First-principles data

5-atom antimony nucleus on the clean TiN(100) surface, best structure from the search, no reaction with the substrate by RPBE (remark: the same calculation in r2SCAN+rVV10 missed its lab check) → island binding energy per atom with respect to well-separated adatoms (> 0 if bound) 0.38 eV, energy required to detach a single atom from the cluster onto the bare surface as an isolated adatom 0.05 eV, energy released per atom on forming the adsorbed cluster from free gas-phase atoms (positive if exothermic) 2.24 eV, energy cost of dividing into two surface-bound clusters with 3 and 2 atoms 0.71 eV
Ni6 cluster adsorbed on the clean (-111) surface of monoclinic HfO₂, best structure from the search, no reaction with the substrate by rev-vdW-DF2 (remark: the same calculation in r2SCAN+rVV10 missed its lab check; rests on an intact structure that is metastable against reacting with the surface) → island binding energy per atom with respect to well-separated adatoms (> 0 if bound) 1.47 eV, energy required to detach a single atom from the cluster onto the bare surface as an isolated adatom 1.58 eV
Ta_4 cluster on 1L-MoS₂, best structure from the search, no reaction with the substrate by rev-vdW-DF2 (remark: the same calculation in r2SCAN+rVV10 missed its lab check; rests on an intact structure that is metastable against reacting with the surface) → island binding energy per atom with respect to well-separated adatoms (> 0 if bound) 2.38 eV, energy required to detach a single atom from the cluster onto the bare surface as an isolated adatom 3.41 eV, energy per atom relative to the bulk metal 2.74 eV, energy released per atom on forming the adsorbed cluster from free gas-phase atoms (positive if exothermic) 5.51 eV
a 6-atom Rh cluster on Ru(0001), with a quarter layer of O in hcp hollows (2×2), lowest form found, unreacted with the surface by RPBE (remark: the same calculation in r2SCAN+rVV10 missed its lab check; a larger cell may hold a lower, longer shape; rests on an intact structure that is metastable against reacting with the surface) → island binding energy per atom with respect to well-separated adatoms (> 0 if bound) 0.60 eV, energy required to detach a single atom from the cluster onto the bare surface as an isolated adatom 1.01 eV, energy per atom relative to the bulk metal 0.90 eV, energy released per atom on forming the adsorbed cluster from free gas-phase atoms (positive if exothermic) 4.08 eV, energy cost of dividing into two surface-bound clusters with 4 and 2 atoms 1.20 eV, energy cost of dividing into two surface-bound clusters with 3 and 3 atoms 1.02 eV